Computed values

Task: estimate the PBEsol result for monoclinic Sn3Ge4 (C2/m, monoclinic).
Answer: average DOS within approximately ±0.4 eV of the Fermi level 0.084 states/eV per atom, polycrystalline shear modulus in the Voigt-Reuss-Hill approximation 31.38 GPa, modulus of elasticity (Hill average) 78.79 GPa, polycrystalline Poisson's ratio ν (Hill average) 0.256, Vickers hardness (empirical model) 4.738 GPa and longitudinal sound velocity vl (polycrystalline) 4.157 km/s

Q: What does vdW-DF-cx give for a Sb substitutional on As (8-fold site) in monoclinic WAs2 (C2/m, monoclinic) (site fraction 1/24)?
A: The average DOS within approximately ±0.4 eV of the Fermi level is 0.409 states/eV per atom.

Task: estimate the PBEsol result for ZnW8N9 (Cc) (middle pair) (remark: doubtful: the average over energy may be far from the value at the Fermi level itself, and can even change the other way).
Answer: average DOS within approximately ±0.4 eV of the Fermi level 0.390 states/eV per atom

Task: estimate the r²SCAN+rVV10 result for a Fe substitutional on Zr (8-fold site) in Mn5Si3-type Zr5Si3 (site fraction 1/20).
Answer: average DOS within approximately ±0.4 eV of the Fermi level 0.488 states/eV per atom, spin polarisation in the vicinity of the Fermi level -1.09 %, total spin moment per cell 3.583 μ_B and maximum local spin moment 2.853 μ_B

Q: What does HSE06 give for a neutral Y vacancy (5-fold site) in Y8GeSe3S3 (R-3m) (30-atom cell)?
A: The average DOS within approximately ±0.4 eV of the Fermi level is 0.339 states/eV per atom.

Q: What does PBEsol give for a Bi substitutional on Ta in a sheet of Hf2TaSSe5 (site fraction 1/5)?
A: The average DOS within approximately ±0.4 eV of the Fermi level is 0.225 states/eV per atom.

Task: estimate the LDA result for a Ni substitutional on Pt (site 2 of 3) in monoclinic Ti4CoPt3Si4 (Pm, monoclinic) (site fraction 1/6).
Answer: average DOS within approximately ±0.4 eV of the Fermi level 0.604 states/eV per atom

Task: estimate the r²SCAN+rVV10 result for Ge substituting for Al (2-fold site) in RhAl3 (P42/mnm) (1 in 24).
Answer: average DOS within approximately ±0.4 eV of the Fermi level 0.206 states/eV per atom

Task: estimate the PBEsol result for a B substitutional on C (4-fold site) in orthorhombic GeSi3C3Sn (Amm2, orthorhombic) (site fraction 1/12).
Answer: average DOS within approximately ±0.4 eV of the Fermi level 0.078 states/eV per atom

Q: What does r2SCAN give for tetragonal Y4Ni6TlInGe8 (I-42m, tetragonal)?
A: The average DOS within approximately ±0.4 eV of the Fermi level is 0.362 states/eV per atom and the mixing enthalpy with respect to P-4m2 Y2Ni3TlGe4 and P-4m2 Y2Ni3InGe4 is 0.271 meV/atom.

Task: estimate the PBEsol result for neutral Mo on the W site (next to 12 Co, 1 Nb and 3 W) in trigonal NbW2MoCo8 (P3m1, trigonal) (cell size N_atoms = 36).
Answer: average DOS within approximately ±0.4 eV of the Fermi level 1.497 states/eV per atom

Task: estimate the r²SCAN+SOC result for a Ta substitutional on Ti (site 1 of 3) in monoclinic Ti5Ge (C2/m, monoclinic) (site fraction 1/30).
Answer: average DOS within approximately ±0.4 eV of the Fermi level 1.122 states/eV per atom

Task: estimate the PBEsol result for a neutral Hf vacancy (site 3 of 3) in Hf3W3C4Si2 (P3m1) (48-atom cell) (remark: doubtful: the cells may differ in a second way, such as a distortion that only some of them made, so their differences needn't come from the stated change).
Answer: average DOS within approximately ±0.4 eV of the Fermi level 0.415 states/eV per atom

Task: estimate the HSE03 result for rhombohedral Sc4Ir3 (R-3m, rhombohedral).
Answer: average DOS within approximately ±0.4 eV of the Fermi level 0.464 states/eV per atom

Task: estimate the HSE12 result for a neutral Ga-site vacancy (10-fold site) in monoclinic CaNi4Ga8 (C2/m, monoclinic) (cell size N_atoms = 26).
Answer: average DOS within approximately ±0.4 eV of the Fermi level 0.275 states/eV per atom

Q: What does PBEsol give for neutral B in an interstitial position in CsCl-type CaPd (Pm-3m, cubic) (cell size N_atoms = 32)?
A: The average DOS within approximately ±0.4 eV of the Fermi level is 0.412 states/eV per atom.

Q: What does PBEsol give for a neutral Sn interstitial in Ba2ScSnO6 (Fm-3m) (30-atom cell)?
A: The average DOS within approximately ±0.4 eV of the Fermi level is 0.059 states/eV per atom.

Q: What does r2SCAN give for a Ti substitutional on Sc in trigonal Sc2Zr3N4 (P-3m1, trigonal) (site fraction 1/8)?
A: The average DOS within approximately ±0.4 eV of the Fermi level is 0.359 states/eV per atom, the spin polarisation in the vicinity of the Fermi level is -6.41 % and the maximum local spin moment is 0.074 μ_B.

Q: What does HISS give for Al substituting for Ge (site 3 of 3) in Ca2NbPt3Ge4 (C222) (1 in 12)?
A: The average DOS within approximately ±0.4 eV of the Fermi level is 0.353 states/eV per atom.

Task: estimate the r²SCAN+SOC result for neutral Zr on the Sc site in tetragonal ScZr4Zn5 (P4/mmm, tetragonal) (cell size N_atoms = 40).
Answer: average DOS within approximately ±0.4 eV of the Fermi level 0.562 states/eV per atom

Q: What does r2SCAN give for tetragonal Sr2Rh3PtGa4 (P-4m2, tetragonal)?
A: The average DOS within approximately ±0.4 eV of the Fermi level is 0.382 states/eV per atom.

Q: What does mBEEF give for a Cd substitutional on Al (6-fold site) in monoclinic Sr2CaAg2Al7 (C2/m, monoclinic) (site fraction 1/21)?
A: The average DOS within approximately ±0.4 eV of the Fermi level is 0.383 states/eV per atom.

Q: What does PBEsol give for neutral N on the Ga site in monoclinic Hf4GaN2 (P2_1/m, monoclinic) (cell size N_atoms = 28) (remark: doubtful: it relaxed to a cell whose proportions differ from the given one's by over 8%)?
A: The average DOS within approximately ±0.4 eV of the Fermi level is 0.328 states/eV per atom.

Q: What does r²SCAN+rVV10 give for rhombohedral Ag3Mn3VSe8 (R-3m, rhombohedral)?
A: The average DOS within approximately ±0.4 eV of the Fermi level is 0.377 states/eV per atom, the spin polarisation in the vicinity of the Fermi level is 90.98 % and the maximum local spin moment is 4.039 μ_B.

Q: What does optB86b-vdW give for monoclinic Mg5Pd6Sn (P2/m, monoclinic)?
A: The average DOS within approximately ±0.4 eV of the Fermi level is 0.384 states/eV per atom.

Q: What does PBEsol give for orthorhombic ZrTi2VSi8 (Amm2, orthorhombic)?
A: The average DOS within approximately ±0.4 eV of the Fermi level is 0.402 states/eV per atom.

Task: estimate the MVS result for tetragonal Cr3B2 (P4/mbm, tetragonal).
Answer: average DOS within approximately ±0.4 eV of the Fermi level 0.817 states/eV per atom

Q: What does HISS give for trigonal TiNb7Al4C4 (P3m1, trigonal)?
A: The average DOS within approximately ±0.4 eV of the Fermi level is 0.293 states/eV per atom.

Task: estimate the PBEsol result for monoclinic Y3LuSi4 (Cm, monoclinic).
Answer: average DOS within approximately ±0.4 eV of the Fermi level 0.522 states/eV per atom, polycrystalline shear modulus in the Voigt-Reuss-Hill approximation 70.23 GPa, modulus of elasticity (Hill average) 170.0 GPa, max. Γ phonon freq. (computed cell) 358.1 cm-1, mixing enthalpy with respect to Cmcm YSi and Cmcm LuSi 5.906 meV/atom and polycrystalline Poisson's ratio ν (Hill average) 0.210

Q: What does PBEsol give for a neutral Pt-site vacancy (site 2 of 3) in monoclinic Pt5Cu7 (C2/m, monoclinic) (cell size N_atoms = 36)?
A: The average DOS within approximately ±0.4 eV of the Fermi level is 0.682 states/eV per atom.

Q: What does HSE06 give for orthorhombic W2Ru5Co (Amm2, orthorhombic)?
A: The average DOS within approximately ±0.4 eV of the Fermi level is 0.616 states/eV per atom.

Task: estimate the WC result for tetragonal TiNi6Al (P4/mmm, tetragonal).
Answer: average DOS within approximately ±0.4 eV of the Fermi level 0.793 states/eV per atom